Calculations on a Ga_In-N_O pair in bixbyite In2O3 [Ia-3, cubic] (charge 0, spin 1/2, on the In site with 6 O at a mean 2.19 Å, about C1 symmetry, nucleus: In with 5 O at 2.15 to 2.23 Å and 1 N at 2.18 Å, 2.18 Å from the atom with the most spin) with r²SCAN on HSE06 geometries (remark: the sign means little, as η is near 1) yield a quadrupole coupling eQVzz/h of ¹¹⁵In of 132 MHz.
With r²SCAN with a full core hole, we obtain for an O atom (neighbours Zn at 2.00 Å (which has 4 O), In at 2.08 Å (5 O), In at 2.23 Å (6 O), In at 2.27 Å (6 O)) in amorphous 3:2:1 indium-gallium-zinc oxide (defect-free, quenched sample 7, 1 eV broadening, energy scale calibrated to ZnO's measured peak) (remark: such values missed their lab check; a learned potential made the glass) an onset of the O K-edge absorption (where the cross-section reaches 0.25 Mb) of 531.82 eV, a centroid of the O K-edge absorption (over 528 to 548 eV) of 538.29 eV, a peak energy of the O K-edge absorption (1st of 4 peaks) of 533.4 eV, a peak energy of the O K-edge absorption (2nd of 4 peaks) of 537.8 eV, a peak energy of the O K-edge absorption (3rd of 4 peaks) of 539.7 eV and a peak energy of the O K-edge absorption (4th of 4 peaks) of 543.4 eV.
Calculations on P hopping between interstitial positions in TaN [P-62m, hexagonal] (at rest P takes a site of N and pushes that atom out, in the fastest direction, along [001]) with RPBE + harmonic transition-state theory on rescaled r²SCAN geometries and vibrations (remark: not checked against measurements; the small cell strains the interstitial, raising its energy; the small cell strains the saddle, raising its energy; one saddle of the network is mostly a move of host atoms, with an assumed prefactor; a lower path may have been missed; most of the impurity would be trapped at vacancies, so a measured diffusivity would be lower) yield a log10 of the diffusivity in m²/s (100 °C) of -66.0, a log10 of the diffusivity in m²/s (400 °C) of -39.9, a log10 of the diffusivity in m²/s (800 °C) of -27.8, an activation energy of diffusion (Arrhenius slope at 400 °C) of 4.33 eV and a log10 of the diffusion prefactor D0 in m²/s (400 °C) of -7.5.
Calculations on the gas-phase reaction MoF6 + CH3CH2OH → Mo(CH3CH2O)F5 + HF with transition-state theory with Eckart tunneling on CCSD(T)//ωB97X-D3(BJ) (remark: the same calculation in ωB97M-V missed its lab check on rates; its basis overbinds saddles with such heavy atoms, so the barrier is probably too low) yield a log10 of the rate constant in cm³ molecule⁻¹ s⁻¹ (100 °C, high-pressure limit) of -19.9, a log10 of the rate constant in cm³ molecule⁻¹ s⁻¹ (200 °C, high-pressure limit) of -18.8, a log10 of the rate constant in cm³ molecule⁻¹ s⁻¹ (300 °C, high-pressure limit) of -18.1 and a log10 of the rate constant in cm³ molecule⁻¹ s⁻¹ (400 °C, high-pressure limit) of -17.5.